Computed values

HI adsorbed on Si-terminated PtSi(011) (axes b < a < c) precovered with 6.3 I per nm², surface cell area 1.58 nm² / rev-vdW-DF2 (remark: the surface itself rearranges) / I–H bond distance in the adsorbate 1.65 Å